- InGaS2 (P63mc): DFT (PBEsol) computed E_gap 0.9 eV
- LiCa4GaAs4 (Cm): HSE06@PBE computed E_gap 0.8 eV